First-principles data

GGA-PBEsol run on Al3GaSe4TeS (Pm) finished: ΔE_mix vs. Pmm2 Ga4Se4TeS and Pmm2 Al4Se4TeS = 1.097 meV/atom
PBEsol+D3(BJ) run on Al2Ga2SSe4Te (#1) (remark: doubtful: it includes the strain energy of another functional's geometry) finished: ΔE_mix vs. Pmm2 Ga4Se4TeS and Pmm2 Al4Se4TeS = 2.371 meV/atom